First-principles data

Q: What does PBEsol on HSE06 geometries give for O on N's site next to P on Si's site in beta-Si3N4 [P63/m] (charge -1, spin 1/2, on the N site with 3 Si at a mean 1.73 Å, about C1 symmetry, nucleus: N with 3 Si at 1.72 to 1.74 Å, 3.03 Å from the atom with the most spin) (remark: this charge is never the stable one)?
A: The isotropic part of the nitrogen-14 hyperfine tensor is 4.02 MHz, the nitrogen-14 anisotropic hyperfine parameter (A∥ − a)/2 is 1.77 MHz, the ¹⁴N nuclear quadrupole coupling constant is -2.26 MHz and the spin-up minus spin-down electron count in the atom's Voronoi cell is 0.044 electrons.